Crystal  Functional  Result
P63mc ZnO(11-20) grown on I-42d AgAlTe2(101)  r2SCAN+rVV10 with HSE06 band edges  valence band offset of ZnO with respect to AgAlTe2 -1.93 eV; conduction band offset of ZnO with respect to AgAlTe2 -1.37 eV
P63mc AlN(11-20) grown on I4/mcm Ba3SiO5(110)  r2SCAN+rVV10 with HSE06 band edges  valence band offset of AlN with respect to Ba3SiO5 -0.00637 eV; conduction band offset of AlN with respect to Ba3SiO5 0.699 eV